crystal  system  method  remark  result
bare (110)-oriented tungsten surface  ordered monolayer of the thiol C6HF5S (R-SH → RS* + ½ H2, R = pentafluorophenyl), 3.54 molecules/nm², 2 per cell  rev-vdW-DF2  a packing with broken molecules is lower, so the layer may not last  average number of bonds to the surface 3 per molecule; mean bond length between adsorbate S and surface W 2.48 angstrom
clean anatase TiO$_2$(101) surface  ordered monolayer of the phosphonic acid C7H9O3P (R-PO(OH)2 → RPO3H* + H*, R = benzyl, H* on a surface anion), 5.17 molecules/nm², 2 per cell  rev-vdW-DF2  protons moved, so the layer isn't quite the equation's product  average number of bonds to the surface 1 per molecule; mean bond length between adsorbate O and surface Ti 2.04 angstrom
bare (111)-oriented iridium surface  ordered monolayer of the phosphonic acid C12H11O3P (R-PO(OH)2 → RPO3H* + ½ H2, R = biphenyl-4-yl), 3.93 molecules/nm², 2 per cell  rev-vdW-DF2  -  average number of bonds to the surface 2 per molecule; mean bond length between adsorbate O and surface Ir 2.16 angstrom